Au2Cu (Cmcm), +2% biaxial strain in the (001) plane, other dimensions held
functional: PET-MAD-S 1.6 (machine-learned potential)
energy relative to the unstrained structure: 10.25 meV per atom
average in-plane stress (tensile positive): 4.990 GPa

Ti2Cr (I4/mmm), (001) plane strained biaxially by -1.5%
functional: MACE-MPA-0 (machine-learned potential)
energy relative to the unstrained structure: 4.269 meV per atom
average in-plane stress (tensile positive): -3.157 GPa

TiW2Mo4Al (R3m), uniaxial strain ∥ [0001]: +2%, transverse dimensions constant
functional: EAM (force field)
energy relative to the unstrained structure: 6.477 meV per atom
uniaxial stress σ (positive in tension): 6.268 GPa

Ba2SnIn (Cm), uniaxial [100] strain of -4.5%
functional: PET-MAD-S 1.6 (machine-learned potential)
energy relative to the unstrained structure: 9.697 meV per atom
uniaxial stress σ (positive in tension): -1.512 GPa

Sr2SnO4 (P4_2/ncm), uniaxial [001] strain of +1%
functional: PET-OMAD-S+D3(BJ) (machine-learned potential)
energy relative to the unstrained structure: 0.680 meV per atom
uniaxial stress σ (positive in tension): 1.530 GPa

La2Pd4Al3Si (P-4m2), (100) plane strained biaxially by +0.8%
functional: PET-MAD-S 1.6 (machine-learned potential)
energy relative to the unstrained structure: 1.242 meV per atom
average in-plane stress (tensile positive): 1.272 GPa

Cu2CdO4 (I41/a), -1.5% biaxial strain in the (001) plane
functional: PBEsol
energy relative to the unstrained structure: 4.013 meV per atom
average in-plane stress (tensile positive): -3.451 GPa

Ti3Si5C8 (P3m1), (11-20) plane strained biaxially by +1%
functional: r2SCAN
energy relative to the unstrained structure: 2.980 meV per atom
average in-plane stress (tensile positive): 4.280 GPa

Pb4Cd2TeSSe4 (C2), (100) biaxial strain, ε_∥ = +1.6%, ε_⊥ = 0
functional: PBEsol
energy relative to the unstrained structure: 4.516 meV per atom
average in-plane stress (tensile positive): 1.716 GPa

Ga5Al2P4Sb3 (R3m), (10-10) plane strained biaxially by -2.4%
functional: PET-OMAD-S (machine-learned potential)
energy relative to the unstrained structure: 10.51 meV per atom
average in-plane stress (tensile positive): -2.992 GPa

CaIn2Te4 (I422), (001) plane strained biaxially by -4.5%
functional: PET-OMAD-S (machine-learned potential)
energy relative to the unstrained structure: 24.12 meV per atom
average in-plane stress (tensile positive): -2.827 GPa

GdNi2P2 (I4/mmm), uniaxial [100] strain of -1.6%
functional: MACE-MPA-0 (machine-learned potential)
energy relative to the unstrained structure: 2.601 meV per atom
uniaxial stress σ (positive in tension): -3.618 GPa

TaNbO5 (Pm), (001) plane strained biaxially by +0.8%
functional: PET-OMat-S (machine-learned potential)
energy relative to the unstrained structure: 2.328 meV per atom
average in-plane stress (tensile positive): 3.302 GPa

CsNaCd2Sb2 (P-3m1), uniaxial [1-100] strain of +3%
functional: PET-MAD-S 1.6 (machine-learned potential)
energy relative to the unstrained structure: 4.055 meV per atom
uniaxial stress σ (positive in tension): 1.247 GPa

Ni12AlP3 (P4/mmm), (100) plane strained biaxially by +0.8%
functional: PET-MAD-S 1.6 (machine-learned potential)
energy relative to the unstrained structure: 1.273 meV per atom
average in-plane stress (tensile positive): 2.345 GPa

antiperovskite Sr3SnO, (001) plane strained biaxially by -1%
functional: PBEsol
energy relative to the unstrained structure: 1.743 meV per atom
average in-plane stress (tensile positive): -1.097 GPa

Rb2PbTe2 (Ibam), (001) plane strained biaxially by -0.75%
functional: PBEsol
energy relative to the unstrained structure: 0.476 meV per atom
average in-plane stress (tensile positive): -0.218 GPa

BaIrGeO6 (P312), (0001) biaxial strain, ε_∥ = +2%, ε_⊥ = 0
functional: MACE-MPA-0 (machine-learned potential)
energy relative to the unstrained structure: 8.751 meV per atom
average in-plane stress (tensile positive): 4.429 GPa

SnCd2S2Se (I4mm), +0.75% biaxial strain in the (110) plane
functional: SevenNet-0 (machine-learned potential)
remark: doubtful: it relaxed to a cell whose proportions differ from the given one's by over 8%
energy relative to the unstrained structure: 0.577 meV per atom
average in-plane stress (tensile positive): 0.502 GPa

LaBi2O4Cl (P4/mmm), (001) plane strained biaxially by +1%
functional: CHGNet 0.3.0 (machine-learned potential)
energy relative to the unstrained structure: 1.730 meV per atom
average in-plane stress (tensile positive): 1.469 GPa

AlInB8P6Sb4 (Pm), uniaxial strain ∥ [010]: +2%, transverse dimensions constant
functional: r2SCAN
energy relative to the unstrained structure: 4.276 meV per atom
uniaxial stress σ (positive in tension): 4.181 GPa

VTe2 (P6_3mc), (0001) biaxial strain, ε_∥ = +2.25%, ε_⊥ = 0
functional: r2SCAN+rVV10
remark: doubtful
energy relative to the unstrained structure: 7.489 meV per atom
average in-plane stress (tensile positive): 1.945 GPa

Sc2Ni6B (Fm-3m), uniaxial strain ∥ [110]: +2.4%, transverse dimensions constant
functional: PET-OMat-S (machine-learned potential)
energy relative to the unstrained structure: 4.329 meV per atom
uniaxial stress σ (positive in tension): 4.601 GPa

SbInF6 (R-3), -0.75% biaxial strain in the (0001) plane
functional: r2SCAN
energy relative to the unstrained structure: 0.425 meV per atom
average in-plane stress (tensile positive): -0.083 GPa

MnNi5 (P-62m), (0001) plane strained biaxially by -2.25%
functional: HSE12s
remark: doubtful
energy relative to the unstrained structure: 11.74 meV per atom
average in-plane stress (tensile positive): -6.493 GPa

CrPt (P4/mmm), uniaxial strain ∥ [001]: -3%, transverse dimensions constant
functional: PBEsol
remark: doubtful
energy relative to the unstrained structure: 18.38 meV per atom

Na3GaI4 (I4/mmm), -1.5% uniaxial strain along [110]
functional: PBEsol
energy relative to the unstrained structure: 0.486 meV per atom
uniaxial stress σ (positive in tension): -0.285 GPa

Ag6GeSO8 (I4_1/amd), (001) plane strained biaxially by -0.5%
functional: PBEsol
energy relative to the unstrained structure: 0.252 meV per atom
average in-plane stress (tensile positive): -0.442 GPa

hexagonal La2O2S, uniaxial [1-100] strain of -1%
functional: CHGNet 0.3.0 (machine-learned potential)
energy relative to the unstrained structure: 0.380 meV per atom
uniaxial stress σ (positive in tension): -0.614 GPa

ordered Hf0.25Ti0.75Si (Pmmm), uniaxial [100] strain of -1%
functional: PET-MAD-S 1.6 (machine-learned potential)
energy relative to the unstrained structure: 0.787 meV per atom
uniaxial stress σ (positive in tension): -1.694 GPa

Ba3Ag2Sb4 (C2/m), strained +1.5% in shear between [001] and [010]
functional: PBEsol
energy relative to the unstrained structure: 0.081 meV per atom
shear stress: 0.148 GPa

MnGa2Al6 (P-62m), +2% uniaxial strain along [0001]
functional: HSE06
energy relative to the unstrained structure: 2.510 meV per atom
uniaxial stress σ (positive in tension): 2.342 GPa